Calculated properties

| crystal | space group | case | method | remark | result |
|---|---|---|---|---|---|
| tetragonal Ba2Fe2OSe2F2 | I4/mmm | - | HSE | - | formation energy -2.4 eV/atom |
| tetragonal MoCu2Al | P4/mmm | - | HSE | - | volume 13 Å³/atom |
| tetragonal Sc3MnIn2 | P4/mmm | - | GGA-PBEsol | - | elastic constant C13 70.70 GPa; elastic constant C33 96.72 GPa; elastic constant C44 63.10 GPa; largest spin moment on one atom 1.010 μB; Poisson's ratio (Hill average) 0.285; longitudinal speed of sound in a polycrystal 4.869 km/s |
| MgCd3SeTe2S | Pm | - | GGA-PBEsol | - | longitudinal speed of sound in a polycrystal 3.580 km/s; transverse speed of sound in a polycrystal 1.684 km/s; elastic Debye temperature 182.0 K |
| trigonal YIn2GaN4 | P3m1 | cell parameters taken from ScIn2GaN4 | HSE | - | calculated smallest direct gap 1.918 eV |
| IrRh2Si2 | C2/m | - | AM05 | doubtful: it includes the strain energy of another functional's geometry | energy of mixing from Ir3Si2 and Rh3Si2 in the P-3m1 structure 8.462 meV/atom |
| tetragonal LuGe2NbO8 | I-4 | - | CAM-B3LYP | without LO-TO splitting | highest zone-center phonon frequency 826 cm-1 |
| Pt2Co4AlGa5 | I4/mmm | - | r2SCAN+rVV10 | - | formation energy -0.4 eV/atom |
| tetragonal ZrCu2Si2 | I4/mmm | - | PET-OMat-S (machine-learned potential) | - | volume 14 Å³/atom |
| tetragonal Mg2IrSi2 | P4/mbm | - | GGA-PBEsol | - | calculated band gap 0.0 eV |
| cubic Y3InN | Pm-3m | biaxially strained by +2.25% in the (001) plane | AM05 | - | density of states within about 0.2 eV of the Fermi level 0.403 states/eV per atom; energy relative to the unstrained cell 13.56 meV/atom; mean in-plane stress, positive in tension 4.191 GPa |
| rhombohedral In5Ga2P5As2 | R3m | biaxially strained by -1.5% in the (0001) plane | r²SCAN | - | volume 24 Å³/atom |
| tetragonal PdNiSi2 | P4/mmm | - | DFT-LDA | doubtful: it includes the strain energy of another functional's geometry | formation energy -0.4 eV/atom |
| rhombohedral YGaN2 | R3m | - | GGA-PBEsol | - | lowest optical phonon at the zone centre (negative if imaginary) 12.76 cm⁻¹ |
| rhombohedral Mg3Nb2O8 | R-3m | - | BLYP | - | mean electronic relative permittivity 3.452; long-wavelength refractive index (mean over directions) 1.858; birefringence (extraordinary less ordinary index) 0.039 |
| cubic SrSnF6 | Fm-3m | - | DD-RSH-CAM | - | calculated band gap 13.6 eV |